Within GAM, Ag3Ga (P-6m2, #187) is found to have an electronic DOS in a window of about ±0.2 eV centered on the Fermi energy of 0.286 states/eV per atom and an average Fermi velocity of 10.30 10⁵ m/s.